First-principles data

Formula	Symmetry	Case	Functional	Remark	Phonon-limited resistivity at 300 K [μΩ cm]	measured
AgBa₄Zn	P4/mmm, #123	-	r²SCAN	-	74	-
rock-salt CTa	-	(110) in-plane biaxial strain of -1.6%	r²SCAN	-	17	unstrained CTa (cubic (A1), Fm-3m): resistivity 25 μΩ cm
GaHfTa	Fmmm, #69	-	r²SCAN	-	28	-
TiW2MoSi8	Pmmm	-	r²SCAN	-	19	-
InNZn₂	R3̄m, #166	-	r²SCAN	-	40	-
Al₄Co	I4/mmm, #139	[110]–[001] shear strain: +3.38%	GGA-PBEsol	-	9	-
TiTaV2Ge2	P4mm	-	GGA-PBEsol	-	24	-
Au₂MgSc	P6₃/mmc, #194	-	r²SCAN	-	24	-
AlMo₃Nb₂	R3̄m, #166	-	r²SCAN	-	17	-
Al₂C₄Nb₃Ti₃	P3̄m1, #164	-	GGA-PBEsol	-	32	-
TiVW₂	F4̄3m, #216	-	GGA-PBEsol	-	11	-
NbZn2Al	P4/mmm	-	GGA-PBEsol	-	7	-
Hf₂Mo₃Nb	R3̄m, #166	-	r²SCAN	-	15	-
Pt₂ScZn	I4/mmm, #139	-	GGA-PBEsol	-	7	-
GaHf₂Zr₃	P4/mmm, #123	-	GGA-PBEsol	-	50	-
Cu₃NiSc₄	P4/mmm, #123	-	GGA-PBEsol	-	21	-
Ir₂Nb₃Ti₃	Pmm2, #25	-	GGA-PBEsol	-	33	-
MoNiSi₂	P4/nmm, #129	-	r²SCAN	doubtful	37	-
CHfNb	Fmmm, #69	-	GGA-PBEsol	-	24	-
Nb3Mo4	R3m	-	GGA-PBEsol	-	6	-
Al₅Ni₄Ru	P4/mmm, #123	-	r²SCAN	-	10	-
AlCuMo	P4/nmm, #129	-	r²SCAN	-	23	-
AuPt₃	I4/mmm, #139	-	r²SCAN	-	15	-
Co₂P₂Ta	P3̄m1, #164	-	r²SCAN	-	21	-